DFT results

## CuNi4InSe8 (#216)
r2SCAN results
heat of formation: -0.36 eV atom⁻¹

## Ag3Bi3MnSe8 (#166)
r²SCAN+rVV10 results
heat of formation: -0.36 eV atom⁻¹

## Y2Mn2Ge2C (C2/m)
r2SCAN results
heat of formation: -0.66 eV atom⁻¹

## VGa (#123)
r2SCAN results
heat of formation: -0.30 eV atom⁻¹

## Ca2LaAg2Sn2 (#166)
r2SCAN results
heat of formation: -0.57 eV atom⁻¹

## CrSbPoO6 (P-31c)
r²SCAN+U results
heat of formation: -1.71 eV atom⁻¹

## ZrRh4Si2 (Pnma)
r2SCAN results
heat of formation: -1.00 eV atom⁻¹

## RaBe2As2 (I4/mmm)
r2SCAN results
heat of formation: -0.71 eV atom⁻¹

## Sc2PtSe (#63)
r2SCAN results
heat of formation: -1.56 eV atom⁻¹

## CaLaAuTe3 (C2/m)
r²SCAN+rVV10 results
heat of formation: -1.33 eV atom⁻¹

## CaAu2Ga (P63/mmc)
r2SCAN results
heat of formation: -0.64 eV atom⁻¹

## Ti2MoAl (#123)
r2SCAN results
heat of formation: -0.36 eV atom⁻¹

## jacutingaite (HgPt2Se3)
r2SCAN results
heat of formation: -0.43 eV atom⁻¹

## C2H7O8P2Yb (P-1)
r²SCAN+rVV10 results
heat of formation: -1.54 eV atom⁻¹

## MgCu4Sb (#216)
r2SCAN results
heat of formation: -0.05 eV atom⁻¹

## Rb3RhCl7 (#127)
r²SCAN+rVV10 results
heat of formation: -1.63 eV atom⁻¹